DFT results

Within r2SCAN+rVV10, TiO<sub>2</sub> in the rutile structure with Ti partially replaced by Bi and Ta (1 and 1, respectively, in 16 formula units) (lowest arrangement found, stress-free, space group P1) (remark: not checked against measurements; the rutile cell can't hold a distortion that may lower it) is found to have an average Ti bond length of 1.956 Å, a shortest Ti bond length of 1.857 Å, an effective coordination number (ECoN) of Ti of 5.8, a greatest distance of any Ti atom from its ideal site of 0.15 Å, an average Bi bond length of 2.244 Å and a shortest Bi bond length of 2.217 Å.